Simulation summary

Te2O2I7F (P1) by DFT-LDA (remark: doubtful: it includes the strain energy of another functional's geometry) => formation energy from the elements -0.7 eV atom⁻¹